We ran r2SCAN+rVV10//rev-vdW-DF2 on the reaction Co(acac)2(g) + 3 SiH2Cl2(g) → CoSi2(s) + CH3CHCHC(CH3)O(g) + CH3CCH(g) + SiCl2(g) + HCHO(g) + CO(g) + 4 HCl(g) + H2O(g) (acac: acetylacetonate) (remark: this method missed its lab check, putting depositions too far uphill) and found that its electronic energy change of the reaction, ΔE is 8.15 eV, its ΔG at 200 °C with each gas at 1 bar is 3.48 eV, its ΔG at 300 °C with each gas at 1 bar is 2.58 eV and its ΔG at 400 °C with each gas at 1 bar is 1.67 eV.
We ran optB88-vdW//rev-vdW-DF2 on the reaction 2 MoOCl3(g) + Si2H6(g) → Mo(s) + MoO2Cl2(g) + 2 SiCl2(g) + 3 H2(g) (remark: this method missed its lab check, putting depositions too far uphill) and found that its electronic energy change of the reaction, ΔE is 0.03 eV, its ΔG at 200 °C with each gas at 1 bar is -1.64 eV, its ΔG at 300 °C with each gas at 1 bar is -1.95 eV and its ΔG at 400 °C with each gas at 1 bar is -2.25 eV.
When the reaction RhF6(g) + 3/2 CH3OH(g) → Rh(s) + 3/2 CO(g) + 6 HF(g), per Rh atom deposited is calculated with RPBE//rev-vdW-DF2 (remark: this method missed its lab check, putting depositions too far uphill), the electronic energy change of the reaction, ΔE is -5.21 eV, the ΔG at 200 °C with each gas at 1 bar is -8.84 eV, the ΔG at 300 °C with each gas at 1 bar is -9.54 eV and the ΔG at 400 °C with each gas at 1 bar is -10.24 eV.
We ran optB88-vdW//rev-vdW-DF2 on the reaction Ru(C6H6)(chd)(g) + 6 Al(C2H5)3(g) → RuAl6(s) + 2 C6H6(g) + 17/2 C2H4(g) + 19/2 C2H6(g) + 1/2 H2(g) (chd: 1,3-cyclohexadiene) (remark: this method missed its lab check, putting depositions too far uphill) and found that its electronic energy change of the reaction, ΔE is -2.24 eV, its ΔG at 200 °C with each gas at 1 bar is -10.63 eV, its ΔG at 300 °C with each gas at 1 bar is -12.26 eV and its ΔG at 400 °C with each gas at 1 bar is -13.84 eV.
When the reaction Ru(acac)3(g) + 3/2 SiH(CH3)3(g) → Ru(s) + 3/2 SiH3OC(CH3)(CHC(CH3)(O))(g) + 21/4 C2H4(g) + 3/2 CO2(g) (acac: acetylacetonate) is calculated with rev-vdW-DF2 (remark: this method missed its lab check, putting depositions too far uphill), the electronic energy change of the reaction, ΔE is 4.97 eV, the ΔG at 200 °C with each gas at 1 bar is 0.23 eV, the ΔG at 300 °C with each gas at 1 bar is -0.64 eV and the ΔG at 400 °C with each gas at 1 bar is -1.51 eV.
We ran RPBE//rev-vdW-DF2 on the reaction WBr5(g) + 2 SiH3N(CH3)2(g) → WSi2(s) + 2 HN(CH3)2(g) + 5/2 Br2(g) + 2 H2(g) (remark: this method missed its lab check, putting depositions too far uphill) and found that its electronic energy change of the reaction, ΔE is 2.33 eV, its ΔG at 200 °C with each gas at 1 bar is 0.52 eV, its ΔG at 300 °C with each gas at 1 bar is 0.14 eV and its ΔG at 400 °C with each gas at 1 bar is -0.23 eV.
When the reaction IrCp(CO)2(g) + 25/2 O3(g) → Ir(s) + 5 CO2(g) + 2 CO(g) + 25/2 O2(g) + 5/2 H2O(g) is calculated with optB88-vdW//rev-vdW-DF2 (remark: this method missed its lab check, putting depositions too far uphill), the electronic energy change of the reaction, ΔE is -42.36 eV, the ΔG at 200 °C with each gas at 1 bar is -48.02 eV, the ΔG at 300 °C with each gas at 1 bar is -49.23 eV and the ΔG at 400 °C with each gas at 1 bar is -50.42 eV.
We ran RPBE//rev-vdW-DF2 on the reaction 2 Ni(iPr-dad)2(g) + 2 SiHCl3(g) → Ni2Si(s) + 2 iPr-dad(g) + SiCl4(g) + 2 CH3CHCH2(g) + 2 CH2CCH2(g) + 4 HCN(g) + 4 H2(g) + 2 HCl(g) (iPr-dad: 1,4-diisopropyl-1,4-diazabutadiene) (remark: this method missed its lab check, putting depositions too far uphill) and found that its electronic energy change of the reaction, ΔE is 8.74 eV, its ΔG at 200 °C with each gas at 1 bar is -2.92 eV, its ΔG at 300 °C with each gas at 1 bar is -5.00 eV and its ΔG at 400 °C with each gas at 1 bar is -7.08 eV.
When the reaction 5/2 [Al(CH3)2Cl]2(g) + 1/2 [RhCl3]2(g) + 3 H2(g) → RhAl(s) + 4 Al(CH3)Cl2(g) + 6 CH4(g) is calculated with optB88-vdW//rev-vdW-DF2 (remark: this method missed its lab check, putting depositions too far uphill), the electronic energy change of the reaction, ΔE is -7.09 eV, the ΔG at 200 °C with each gas at 1 bar is -9.30 eV, the ΔG at 300 °C with each gas at 1 bar is -9.81 eV and the ΔG at 400 °C with each gas at 1 bar is -10.30 eV.
When the reaction ScCp3(g) + 3 Al(CH3)3(g) → Al3Sc(s) + 24/5 CpH(g) + 33/5 H2(g) is calculated with rev-vdW-DF2 (remark: this method missed its lab check, putting depositions too far uphill), the electronic energy change of the reaction, ΔE is 6.17 eV, the ΔG at 200 °C with each gas at 1 bar is 1.64 eV, the ΔG at 300 °C with each gas at 1 bar is 0.92 eV and the ΔG at 400 °C with each gas at 1 bar is 0.20 eV.
We ran r2SCAN+rVV10//rev-vdW-DF2 on the reaction TiBr4(g) + 5/2 [AlCl3]2(g) + 7/2 H2(g) → TiAl(s) + 4 AlBrCl2(g) + 7 HCl(g) (remark: this method missed its lab check, putting depositions too far uphill) and found that its electronic energy change of the reaction, ΔE is 10.97 eV, its ΔG at 200 °C with each gas at 1 bar is 7.71 eV, its ΔG at 300 °C with each gas at 1 bar is 7.06 eV and its ΔG at 400 °C with each gas at 1 bar is 6.43 eV.
When the reaction 4 AlH3(N(CH3)3)(g) + NiCp(NO)(g) → NiAl3(s) + AlCp(g) + 4 N(CH3)3(g) + 7/2 H2(g) + NH3(g) + H2O(g) is calculated with RPBE//rev-vdW-DF2 (remark: this method missed its lab check, putting depositions too far uphill), the electronic energy change of the reaction, ΔE is -4.78 eV, the ΔG at 200 °C with each gas at 1 bar is -7.86 eV, the ΔG at 300 °C with each gas at 1 bar is -8.54 eV and the ΔG at 400 °C with each gas at 1 bar is -9.22 eV.
When the reaction 3 IrF6(g) + 11/2 SiH2Cl2(g) → Ir3Si(s) + 9/2 SiF4(g) + 11 HCl(g) is calculated with RPBE//rev-vdW-DF2 (remark: this method missed its lab check, putting depositions too far uphill), the electronic energy change of the reaction, ΔE is -32.36 eV, the ΔG at 200 °C with each gas at 1 bar is -36.44 eV, the ΔG at 300 °C with each gas at 1 bar is -37.26 eV and the ΔG at 400 °C with each gas at 1 bar is -38.08 eV.
When the reaction MoH2Cp2(g) + 2 SiHCl3(g) + 2 H2(g) → MoSi2(s) + 2 CpH(g) + 6 HCl(g) is calculated with r2SCAN+rVV10//rev-vdW-DF2 (remark: this method missed its lab check, putting depositions too far uphill), the electronic energy change of the reaction, ΔE is 3.58 eV, the ΔG at 200 °C with each gas at 1 bar is 1.50 eV, the ΔG at 300 °C with each gas at 1 bar is 1.06 eV and the ΔG at 400 °C with each gas at 1 bar is 0.63 eV.
We ran optB88-vdW//rev-vdW-DF2 on the overall reaction WCl6 (g) → W (s) + 3 Cl2 (g) (remark: this method missed its lab check, putting depositions too far uphill) and found that its electronic energy change of the reaction, ΔE is 6.70 eV, its ΔG at 200 °C with each gas at 1 bar is 5.27 eV, its ΔG at 300 °C with each gas at 1 bar is 4.99 eV and its ΔG at 400 °C with each gas at 1 bar is 4.71 eV.
When the reaction 1/2 [CoCl2]2(g) → Co(s) + Cl2(g) is calculated with r2SCAN+rVV10//rev-vdW-DF2 (remark: this method missed its lab check, putting depositions too far uphill), the electronic energy change of the reaction, ΔE is 1.73 eV, the ΔG at 200 °C with each gas at 1 bar is 1.59 eV, the ΔG at 300 °C with each gas at 1 bar is 1.56 eV and the ΔG at 400 °C with each gas at 1 bar is 1.54 eV.
We ran r2SCAN+rVV10//rev-vdW-DF2 on the reaction 1/2 [RhCl(CO)2]2(g) + 2 SiH2I2(g) → RhSi(s) + SiI4(g) + 2 CO(g) + 3/2 H2(g) + HCl(g) (remark: this method missed its lab check, putting depositions too far uphill) and found that its electronic energy change of the reaction, ΔE is -0.07 eV, its ΔG at 200 °C with each gas at 1 bar is -1.89 eV, its ΔG at 300 °C with each gas at 1 bar is -2.23 eV and its ΔG at 400 °C with each gas at 1 bar is -2.57 eV.